Computed values

amorphous SiO2 with a surface fluorine density of 4.1 nm⁻², C atom (in C4H12HfO4; bonded to 3 H and O; C-O 1.40 Å; one of 3 alike) of reacted Hf(OMe)4 (split into C3H9HfO3 (on O) and CH3O (on Si)), at a coverage of 0.69/nm²; r²SCAN on r²SCAN+rVV10 geometries (remark: one small patch, and a learned potential made the glass; the surface is metastable, as it has a lower form; other products may be lower); Bader atomic charge q(C) in the electronic ground state 0.52 e; Bader charge on C in the core-hole state, including the charge of the hole -0.53 e; Bader electron gain ΔN of the adsorbate in response to core ionization (overestimates the transferred charge) 0.09; initial-state C 1s CLS range over like atoms (max − min) 0.17 eV
InGaZnO4 quenched into the amorphous state at 3 K ps⁻¹, Ga atom (with a share of the trapped electrons; neighbours O at 1.88, 1.89 and 1.92 Å; nearest metal Ga at 2.60 Å; 1.68 Å from the defect) at an O vacancy holding one H (charge -1; as H on metal; the missing O was bonded to 1 In, 1 Ga and 2 Zn; nearest metals Ga at 1.2 Å, Ga at 1.7 Å, Ga at 2.8 Å, Zn at 3.0 Å and In at 3.3 Å); r2SCAN (remark: such values missed their lab check; a learned potential made the glass; it may ionize in a larger cell; metals trap two of the electrons, and in HSE06 such forms are almost never as stable as charge +1); ⁷¹Ga quadrupole coupling C_Q (eQV_zz/h) -19.5 MHz; quadrupolar asymmetry parameter ηQ 0.53